When Ta₃Cr [P4/mmm] is calculated with r2SCAN+SOC, the volume is 16.4 Å^3/atom. We ran PBEsol on ZnGeO3 [Amm2] and found that its volume is 14.3 Å^3/atom. When Ta₂AgPdAl₂ [C2/m] is calculated with PBEsol, the volume is 15.6 Å^3/atom. We ran r²SCAN on Ti₂Si₂TeSe [P4mm] (remark: doubtful: it relaxed to a cell whose proportions differ from the given one's by over 8%) and found that its volume is 19.0 Å^3/atom. We ran HSE06 on NiAu₃ [P4/mmm] and found that its volume is 15.7 Å^3/atom. When Sc₃FeO [Pm3̄m] is calculated with BEEF-vdW, the volume is 16.6 Å^3/atom. When CaPbC₄N₄S₄ [C2] is calculated with r²SCAN, the volume is 18.2 Å^3/atom. We ran r²SCAN on Cd2Zr2Zn [I4/mmm] and found that its volume is 20.0 Å^3/atom.